DFT results

CaLaAlTiO6 [Pc] / DFT (r2SCAN) / shear modulus 112 GPa / Young's modulus 282 GPa
Ag3Al2V3O12 [Ia-3d, #230] / DFT (r2SCAN) / shear modulus 48 GPa / Young's modulus 128 GPa
NaScHf2S6 [P-31m, #162] / DFT (r2SCAN) / shear modulus 20 GPa / Young's modulus 49 GPa
GaMoO3 [C2/c] / r2SCAN+U / shear modulus 42 GPa / Young's modulus 116 GPa
Sm3IrIn5 [P-62m, #189] / DFT (r2SCAN) / shear modulus 41 GPa / Young's modulus 103 GPa
AgAu2TaTe4 [P3m1, #156] / r2SCAN+rVV10 / shear modulus 19 GPa / Young's modulus 53 GPa
Tl2TiF6 [P-3m1, #164] / DFT (PBEsol) / shear modulus 9 GPa / Young's modulus 26 GPa
KAl3Ge [P4/nmm, #129] / r2SCAN+rVV10 / shear modulus 21 GPa / Young's modulus 54 GPa
tetragonal rutile VO2 / DFT (r2SCAN) / shear modulus 120 GPa / Young's modulus 310 GPa
Cr2TiO8 [C2/m] / r2SCAN+rVV10 / shear modulus 29 GPa / Young's modulus 66 GPa
MoGa3Al [R-3m, #166] / DFT (r2SCAN) / shear modulus 68 GPa / Young's modulus 166 GPa
Mn9Au2Al5 [P4mm] / DFT (r2SCAN) / shear modulus 54 GPa / Young's modulus 129 GPa